Simulation summary

r2SCAN+rVV10//rev-vdW-DF2 gives an adlayer of atomic Br on Mo(111) (1.2 nm² cell) an adsorbate formation energy averaged over the layer, 0.8 nm⁻², with the chemical potential set by Br2(g) of -3.14 eV, an adsorbate formation energy averaged over the layer, 5.0 nm⁻², with the chemical potential set by Br2(g) of -3.26 eV, an adsorbate formation energy averaged over the layer, 5.8 nm⁻², with the chemical potential set by Br2(g) of -3.27 eV, an adsorbate formation energy averaged over the layer, 6.7 nm⁻², with the chemical potential set by Br2(g) of -3.15 eV, an adsorbate formation energy averaged over the layer, 7.5 nm⁻², with the chemical potential set by Br2(g) of -2.99 eV and an adsorbate formation energy averaged over the layer, 9.2 nm⁻², with the chemical potential set by Br2(g) of -2.57 eV. RPBE//rev-vdW-DF2 predicts that ethylcyclopentadienyl on the Ru(10-15) surface (lateral cell area: 1.69 nm²) (remark: not checked against measurements) has a ΔEf per adsorbate at 0.6 nm^-2 vs. CH4(g) and H2(g), mean of 6.74 eV, a ΔEf per adsorbate at 1.2 nm^-2 vs. CH4(g) and H2(g), mean of 6.86 eV, a ΔEf per adsorbate at 1.8 nm^-2 vs. CH4(g) and H2(g), mean of 6.94 eV, a ΔEf per adsorbate at 2.4 nm^-2 vs. CH4(g) and H2(g), mean of 7.04 eV, a ΔEf per adsorbate at 3.0 nm^-2 vs. CH4(g) and H2(g), mean of 7.46 eV and a ΔEf per adsorbate at 4.1 nm^-2 vs. CH4(g) and H2(g), mean of 8.33 eV.